DFT results

With optB86b-vdW, we obtain for TaAu₆Sb (#123) a density of states within about 0.2 eV of the Fermi level of 0.729 states/eV per atom.

With vdW-DF-C09, we obtain for PtPd₂Zn₆ (#12) (-2.25% biaxial strain in the (001) plane) a density of states within about 0.2 eV of the Fermi level of 0.259 states/eV per atom.

Calculations on TaSn2S6 (R-3) (on the lattice of VSn2S6) with DFT (LDA) yield a density of states within about 0.2 eV of the Fermi level of 0.211 states/eV per atom.

Calculations on Ti₄TaC₅ (#87) (at 5 GPa) with HSEsol+SOC yield a density of states within about 0.2 eV of the Fermi level of 0.154 states/eV per atom.

With OFR2, we obtain for Ni₃Au₄ (#139) (+2.4% uniaxial strain along [100]) a density of states within about 0.2 eV of the Fermi level of 0.851 states/eV per atom, a spin polarisation near the Fermi level of -34.03 % and a largest spin moment on one atom of 0.521 μB.

Calculations on La4CoAg2 (C2/m) (at 4 GPa) with WC yield a density of states within about 0.2 eV of the Fermi level of 0.933 states/eV per atom.

Calculations on MnPd₂Al₄ (#166) with DFT (r2SCAN) yield a density of states within about 0.2 eV of the Fermi level of 0.336 states/eV per atom, a spin polarisation near the Fermi level of 7.59 % and a largest spin moment on one atom of 3.663 μB.

With DFT (LDA), we obtain for HfNbAg (#107) a density of states within about 0.2 eV of the Fermi level of 0.689 states/eV per atom and a mean Fermi velocity of 4.002 10⁵ m/s.